Simulation summary

Within r²SCAN ΔSCF on r²SCAN+rVV10 geometries, an I atom (bonded to Si; one of 2 alike) of intact adsorbed SiI4 on hydroxylated monoclinic HfO2 (-111) facet with 2.3 terminal OH and 2.3 μ-OH groups per nm² (coverage 0.76 per nm²) (remark: its lab check passed, but had no case like this; partly dissociated, with a bond stretched by over 18%; at best metastable, as a reacted form is lower) is found to have a binding energy Eb of the iodine 3d5/2 level with respect to the vacuum level of the surface without adsorbates (calibrated to one measured line) of 624.90 eV.
Within r²SCAN ΔSCF on r²SCAN+rVV10 geometries, an I atom (bonded to Hf, and to 2 Zr of the surface) of intact adsorbed HfI4 on bare monoclinic ZrO2(-111) (coverage 0.75 per nm²) (remark: its lab check passed, but had no case like this) is found to have a binding energy Eb of the iodine 3d5/2 level with respect to the vacuum level of the surface without adsorbates (calibrated to one measured line) of 624.45 eV.
Within PBEsol ΔSCF on r²SCAN+rVV10 geometries, an I atom (bonded to 3 W of the surface) of reacted HI (split into I (on W) and H (on W)) on clean W(110) (coverage 0.88 per nm²) (remark: its lab check passed, but had no case like this; other products may be lower) is found to have a BE(I 3d5/2) relative to the Fermi edge with single-line experimental calibration of 620.32 eV.
Within HSE06 ΔSCF on r²SCAN+rVV10 geometries, an I atom (in I2Ti; bonded to Ti; one of 2 alike) of the adsorbed product of the step O-H* + O-TiI3* → (O)2TiI2* + HI (earlier: TiI4 binds at O-H and loses I as HI) on amorphous SiO2 bearing 4.1 OH groups per square nanometer (coverage 0.69 per nm²) (remark: its lab check passed, but had no case like this; one small patch, and a learned potential made the glass; the surface is metastable, as it has a lower form; the product may have lower forms) is found to have a binding energy Eb of the iodine 3d5/2 level with respect to the vacuum level of the surface without adsorbates (calibrated to one measured line) of 625.67 eV.
An I atom (no bond to the surface; accepting 2 H bonds from N) of reacted SiH2I2 (split into H2ISi (on N) and I (with no bond to the surface)) on Si(100)-(2×1) with one NH2 and one H coadsorbed on each dimer in a non-alternating arrangement along the row (coverage 0.85 per nm²) was studied in r²SCAN ΔSCF on r²SCAN+rVV10 geometries (remark: its lab check passed, but had no case like this; other products may be lower), where its binding energy Eb of the iodine 3d5/2 level with respect to the vacuum level of the surface without adsorbates (calibrated to one measured line) equals 622.36 eV.
Within r²SCAN ΔSCF on r²SCAN+rVV10 geometries, an I atom (in H2ISi; bonded to Si) of reacted SiH2I2 (split into ClH2ISi (with Cl from the slab, with no bond to the surface) and I (on Ge)) on Si0.5Ge0.5(100)-(2×1), with one Cl on each dimer atom (coverage 0.82 per nm²) (remark: its lab check passed, but had no case like this; one random arrangement of the alloy; other products may be lower) is found to have a binding energy Eb of the iodine 3d5/2 level with respect to the vacuum level of the surface without adsorbates (calibrated to one measured line) of 625.71 eV.